First-principles data

Calculations on hexagonal Sc$_{6}$CuSb$_{2}$ in P-62m, No. 189 with r²SCAN (remark: metallic, and in good metals electrons carry most of the heat) yield a Pugh's ratio B/G of 1.72, a longitudinal elastic wave velocity (v$_{l}$) of 5.30 km s⁻¹, a transverse elastic wave velocity v$_{t}$ of 3.03 km s⁻¹, a Debye velocity of 3.37 km s⁻¹, a Debye temperature T$_{D}$ of 356 K and a minimum phonon thermal conductivity of 0.80 W/m-K.
Calculations on triclinic C$_{7}$H$_{7}$Ag$_{2}$BrO$_{8}$S in P-1, No. 2 with r2SCAN+rVV10 yield a hull distance of 210 meV per atom, a cohesive energy of 4.62 eV per atom and a crystallographic density D$_{x}$ of 3.13 g cm⁻³.